compound; space group; system; theory; remark; result
one additional Ar atom incorporated in an amorphous Ta₄N₅ matrix; -; in one cell, at the highest saddle of the easiest endless path, with nearby atoms Ta 2.48, Ta 2.49, N 2.59, Ta 2.62, N 2.65, N 2.71 Å away; DFT-r2SCAN; a learned potential made the glass; "Bader charge of Ar -0.15 e; rough partial volume of Ar 33.3 Å³; largest displacement of a host atom (one of N) 1.27 Å"
freestanding (100)-oriented Hf₀.₅Zr₀.₅O₂ thin film 6 cation layers thick, cut from the ferroelectric orthorhombic Pca2_1 phase; -; polar axis c, Hf and Zr in alternate planes, 1×2 cell, bare, doped with 1 Y for Hf and 1 interstitial H per 51 Å² cell, dopants in the outermost cation layer at the face with the lower vacuum level before doping; LDA on r2SCAN+rVV10 geometries; "not checked against measurements; the doped film is only metastable"; "solution energy (taking up bixbyite Y2O3 and H2O and giving off monoclinic HfO2) -1.627 eV per Y; change on doping in the vacuum-level step (face with the higher vacuum level before doping minus face with the lower vacuum level before doping) 1.23 eV"
first transition state for breaking the Si-Ge bond between Si(GeH₃)₃ and GeH₃ (SiGe cluster model) by HF₂⁻ in the presence of NH₄⁺ in water; -; "3 further explicit waters, etchant at 1 mol/L, its parts already together, direct path with no adduct; at this point: Si-F forms, Si-Ge breaks and H transfer"; ωB97M-V/SMD//B3LYP-D4; -; "Si-Ge Wiberg bond order (bond to the leaving group) 0.06; intrinsic atomic orbital charge on the central Si 0.60 e; intrinsic atomic orbital charge on the leaving Ge -0.39 e; Si-F Wiberg bond order (forming bond) 0.54"
diamond-cubic Ge; Fd-3m; N on Ge's site next to a vacancy of Ge, in its lowest form at each charge; DFT-HSE06; the spin is unsure; "transition level above valence band (0/-1) 0.18 eV; pressure coefficient of the transition level's height above the valence band (0/-1) 3 meV/GPa; pressure coefficient of the transition level's depth below the conduction band (0/-1) 49 meV/GPa"
C_O accompanied by added H near the interface of an a-SiO₂ layer on a-InGaZnO₄ (model #2); -; 3.7 Å from interface 1 on the amorphous InGaZnO₄ side; HISS; "one site in one model; includes a wider rearrangement of the stack; an unsure charge correction; the passivant doesn't stay bonded at the defect; its depth differs with its charge; not checked against measurements"; "binding energy (positive if bound) relative to a free H atom (Fermi level at the VBM of amorphous InGaZnO4) 5.20 eV; binding energy (positive if bound) relative to a free H atom (Fermi level at mid-gap of amorphous InGaZnO4) 3.43 eV"
In-Ga-Zn oxide (amorphous, 2:3:1 metal atomic ratio); -; Ga atom (bonded to 4 O at 1.83 to 1.88 Å) (the higher in coupling of 2 such), defect-free, melt-quenched sample 5; DFT-r2SCAN; "such values missed their lab check; a learned potential made the glass"; "quadrupole coupling C_Q of ⁷¹Ga 11.7 MHz; field-gradient asymmetry η 0.77"
HfS₂; P3̄m1; 1T, (0001)[1̄100] shear, other stresses relaxed; rev-vdW-DF2; "not checked against measurements; the indices depend on the axes' setting, which may be turned 180° about c from the usual one"; engineering shear strain at the peak stress 12.1 %
Cl/Si₀.₅Ge₀.₅(100)-(2×1) with two Cl per dimer, one on each atom; -; "C atom (in C4H10AlO; bonded to 3 H and Al) of reacted AlMe2(OiPr) (split into C4H10AlClO (with Cl from the slab, with no bond to the surface) and CH3 (on Ge)), coverage = 0.82/nm2"; HSE06 ΔSCF on r2SCAN+rVV10 geometries; "its lab check passed, but had no case like this; one random arrangement of the alloy; other products may be lower"; core-level C 1s binding energy (from the vacuum level of the adsorbate-free surface, calibrated to one measured line) 289.15 eV
monoclinic HfO₂; -; complex formed by a Si atom occupying a Hf lattice site and a Ba atom occupying a Hf lattice site, charge -2, atom: Si with 5 O at 1.65 to 1.89 Å, part of the defect; DFT-r2SCAN; -; Bader charge of Si (ground state) 3.18 e
an O vacancy near the interface of amorphous Al2O3 on monolayer WSe2; -; 4.3 Å into the amorphous Al2O3 from interface 2, at a site bonded to 3 Al; HSE06+D3(BJ); "one site in one model; one charge is only metastable; includes a wider rearrangement of the stack; the defect moves or rebonds away from this site; not converged with the cell's size; a lower structure may be missing; this method missed its lab check"; "transition level above valence band of monolayer WSe2 (+2/+1) 2.98 eV; transition level below conduction band of monolayer WSe2 (+2/+1) -1.23 eV; transition level above valence band of amorphous Al2O3 (+2/+1) 5.27 eV; transition level below conduction band of amorphous Al2O3 (+2/+1) 0.17 eV"
elementary step H₂O* + I* ⟶ HI* + OH* on I-precovered Mo(110) at 6.2 I per nm²; -; supercell area of 1.12 nm²; r2SCAN+rVV10//rev-vdW-DF2; not checked against measurements; reaction energy (each species adsorbed separately) 1.09 eV
atomic I on IrSi(011) (axes b < a < c, Si-terminated) already carrying 8.9 I per square nanometre; -; supercell area of 1.57 nm²; RPBE//rev-vdW-DF2; "the same calculation in rev-vdW-DF2 missed its lab check on clean surfaces; the layer rearranges into a higher form than its reference, and a lower one may exist"; "adsorption energy (negative if bound) -0.05 eV; change in adsorption energy from the clean surface (positive if weaker) 2.10 eV"
otherwise hydrogen-terminated Si(111) surface; -; band of the bend of SiH bonded to three Si (2 modes per cell) at the reacting site after the step SiH2Cl2(g) → SiH2Cl* + Cl* (at two neighbouring top atoms (bare Si and bare Si)), 1.2 nm² surface cell; DFT-PBEsol; "not checked against measurements; the product may have lower forms"; infrared intensity (per cell, field normal to the surface) 0.0 km/mol
reaction NiCp(NO)* → Ni(NO)* + (Cp)* on Ni/Si-terminated NiSi(111) precovered with 2.6 Si per nm²; -; supercell area of 1.16 nm²; harmonic transition-state theory on r2SCAN+rVV10//rev-vdW-DF2; "the same calculation in rev-vdW-DF2 missed its lab check on clean surfaces' barriers; the path may rise further; only an estimate, as no saddle converged; may be too fast, as any rise to the separated fragments isn't counted"; log10 of the reaction probability per collision from the gas (300 °C) 0.0
intermediate in the aqueous cleavage of the Si-H bond of SiH(SiH3)2-H (a cluster model of silicon) by HF; -; "2 further explicit waters, etchant at 1 mol/L, associative path; at this point: adduct"; B3LYP-D4/C-PCM; -; "Si-H distance (bond to the leaving group) 1.504 Å; Si-F distance (new bond) 1.779 Å; angle between the new bond and the bond to the leaving group 90 degrees"
the reaction CuI* → Cu* + I* on Al-terminated θ-CuAl2(001) precovered with 19.2 H per nm²; -; 1.46 nm² cell; RPBE//rev-vdW-DF2; "this method puts whole depositions too far uphill; the layer rearranges into a higher form than its reference, and a lower one may exist"; reaction energy (each species adsorbed separately) 0.20 eV
hydroxylated α-cristobalite SiO₂(101) (single silanols, 4.9 OH/nm²); -; "band of the rock of CH3 bonded to Hf (the lower in wavenumber of 2 such; one mode per cell) at the reacting site after the step O-H* + HfCp2Me2 → O-Hf(C5H5)2Me* + CH4, 1.6 nm² surface cell"; rev-vdW-DF2; "not checked against measurements; the product may have lower forms; less sure, as it couples to atoms that were held"; infrared intensity (per cell, field normal to the surface) 4.6 km/mol
CH₃C(CH₂)OH(a) → CH₃C(CH)OH(a) + H(a) on RuAl(110)-Al/Ru; -; -; RPBE//rev-vdW-DF2; -; "activation barrier from the adsorbed reactant 0.20 eV; energy of the transition state relative to the gas-phase reactant -0.07 eV"
β-Si3N4(0001) with 6.0 NH2 and 6.0 NH per nm²; -; reaction N-H* + TaCl5 → N-TaCl4* + HCl (first ligand exchange), 1.50 nm² cell; rev-vdW-DF2//r2SCAN+rVV10; "not checked against measurements; other bonds change too"; reaction energy (from the separated reactants to the separated products) -0.84 eV
β-Ga2O3; C2/m; interstitial Cl; r2SCAN with HSE06 band edges; "a lower state may be missing; an unsure finite-size correction; the carriers may be the host's own; a charge may not be stable; the host's gap may be too narrow"; "transition level above valence band (+3/+2) 0.43 eV; transition level below conduction band (+3/+2) 3.77 eV"
reduced-density amorphous InGaZnO₄ (ρ = 5.24 g cm⁻³); -; hydroxyl's O at interstitial H (charge +1); LAK with a full core hole on r2SCAN geometries; "such values missed their lab check; a learned potential made the glass; some sites aren't minima in HSE06; some sites include a lasting rearrangement of the glass"; "shift of the onset of the O K-edge absorption (relative to the same atom without the defect, highest of 36 sites) 2.81 eV; scatter (1σ) of the shift of the onset of the O K-edge absorption (over 36 sites) 0.31 eV; shift of the onset of the O K-edge absorption (relative to the same atom without the defect, mean over the 5 sites where it's bonded to 1 Ga and 1 Zn) 1.73 eV; shift of the onset of the O K-edge absorption (relative to the same atom without the defect, mean over the 4 sites where it's bonded to 2 In) 1.88 eV; shift of the onset of the O K-edge absorption (relative to the same atom without the defect, mean over the 6 sites where it's bonded to 2 In and 1 Zn) 2.18 eV; shift of the onset of the O K-edge absorption (relative to the same atom without the defect, mean over the 5 sites where it's bonded to 1 In and 1 Ga) 2.07 eV"
fluorinated rutile SnO₂(110) slab with 9.3 surface F per nm²; -; reaction Sn* + 4 F* + N2H4(g) → Sn vacancy + SnF4(N2H4)(g) at a top Sn atom (originally bonded to 5 O and 1 F), 1.29 nm² supercell; RPBE//r2SCAN+rVV10; "not checked against measurements; sensitive to the slab's thickness"; overall reaction energy per atom removed 1.73 eV
ZrSi₂; Cmcm; interstitial B diffusion, B on the Si site with that atom kicked out in the ground state, along the fastest diffusion direction, [100], B₂H₆ and H₂ at 1 bar each, assuming a dilute solution and no compound formation; r2SCAN + harmonic transition-state theory; "not checked against measurements; one saddle of the network is mostly a move of host atoms, with an assumed prefactor; an unconverged hop may be higher"; "log10 of the permeability in atoms/(m s) (100 °C) -19.9; log10 of the permeability in atoms/(m s) (400 °C) 1.6; log10 of the permeability in atoms/(m s) (800 °C) 11.8"
pristine monoclinic ZrO₂(1̄11); -; Si atom (bonded to 4 H, and to O of the surface) of intact adsorbed SiH4, coverage = 0.75/nm2; PBEsol ΔSCF on r2SCAN+rVV10 geometries; "its lab check passed, but had no case like this; at best metastable, as a reacted form is lower"; core-level Si 2p3/2 binding energy (from the vacuum level of the adsorbate-free surface, calibrated to one measured line) 105.49 eV